First-principles data

Within RPBE, a single Pd atom adsorbed on Al(111) (no reaction with the surface) (remark: the same calculation in r2SCAN+rVV10 missed its lab check) is found to have an adatom adsorption energy vs. free atom, sign chosen so that positive means bound of 3.71 eV.
a single Nb adatom on bare GaAs(110) (unreacted with the surface) was studied in rev-vdW-DF2 (remark: the same calculation in r2SCAN+rVV10 missed its lab check; the program warned about an electronic state), where its adatom adsorption energy vs. free atom, sign chosen so that positive means bound equals 4.95 eV.